Q: What does r2SCAN give for CuZrHf (space group No. 46)?
A: The logarithmic mean energy of the phonons that couple in r2SCAN is 8.5 meV, the London penetration depth without defects in r2SCAN is 88 nm, the coherence length without defects in r2SCAN is 12 nm, the spread of the superconducting gap over the Fermi surface in r2SCAN is 31 % and the product of λ and the phonons' mean square energy in r2SCAN is 190 meV².

Task: estimate the r2SCAN result for IrMg<sub>2</sub>Si (space group No. 194).
Answer: net moment 0.00 μB/atom

Q: What does r2SCAN+rVV10 give for LiMgN4PSi (space group I-4)?
A: The net moment is 0.00 μB/atom.

Task: estimate the HSE06 result for LuO<sub>2</sub>H<sub>2</sub>Cl (space group No. 11).
Answer: calculated band gap 6.38 eV

Task: estimate the r2SCAN+rVV10 with independent particles and HSE06's gap, at 589 nm result for ZrNCl (space group No. 166).
Answer: birefringence at 589 nm, if that lies below the direct gap 0.143 and refractive index at 589 nm, if that lies below the direct gap 2.39

Q: What does HSE06 give for AlNaTe<sub>2</sub> (space group No. 140)?
A: The calculated least direct gap is 2.06 eV.

Task: estimate the r2SCAN+rVV10 result for TaCaNaS<sub>4</sub> (space group No. 62).
Answer: volume 26.2 Å³/atom

Q: What does r2SCAN+rVV10 give for ZnB2N2 (space group R-3m)?
A: The net moment is 0.00 μB/atom.

Task: estimate the r2SCAN result for Hf<sub>2</sub>AcRbO<sub>6</sub> (space group No. 31).
Answer: energy of formation -3.50 eV/atom

Task: estimate the r2SCAN+U result for Li2CoAlO4 (space group R-3m).
Answer: volume 8.0 Å³/atom

Q: What does r2SCAN give for NaBiTi2O6 (space group I4mm)?
A: The density is 5.57 g/cm³ and the cohesive energy is 5.62 eV/atom.
Experiment gives Na0.5Bi0.5TiO3 (alloy, rhombohedral perovskite, R3c) a density of 6.01 g/cm³ (ceramic, X-ray density, powder XRD Rietveld).

Q: What does G0W0 from r2SCAN (with r2SCAN's spin-orbit coupling added) give for CsCl-type TlI?
A: The calculated least direct gap by G0W0 with spin-orbit coupling is 2.82 eV and the calculated excess of the least direct gap over the band gap by G0W0 with spin-orbit coupling is 0.84 eV.

Q: What does G0W0 from r2SCAN (with r2SCAN's spin-orbit coupling added) give for Sr8H8I5Br3 (space group Pm)?
A: The calculated least direct gap by G0W0 with spin-orbit coupling is 5.37 eV and the calculated excess of the least direct gap over the band gap by G0W0 with spin-orbit coupling is 0.04 eV.

Q: What does the Bethe-Salpeter equation (on r2SCAN's bands) give for thortveitite-type In<sub>2</sub>Si<sub>2</sub>O<sub>7</sub> (gap: G0W0)?
A: The binding energy of the lowest singlet exciton by the Bethe-Salpeter equation is 0.487 eV, the height of the first bright exciton above the lowest singlet is 0.000 meV, the separation of the lowest singlet from the first that isn't dark is 0.000 meV, the total oscillator strength of the first bright exciton is 0.34 per nm³ and the best-polarised oscillator strength of the first bright exciton is 1.0 per nm³.

Task: estimate the r2SCAN+rVV10 result for TaCu<sub>2</sub>KS<sub>4</sub> (space group No. 40).
Answer: net moment 0.00 μB/atom

Task: estimate the PBEsol, for the best-conducting or the mean polarisation result for Sr2Zn3 (space group Immm) (wavelength: 555, thickness: 10) (remark: above a zero of ε1 at 2.66 eV that is too damped to count).
Answer: energy of the lowest plasmon for the best-conducting or the mean polarisation 9.81 eV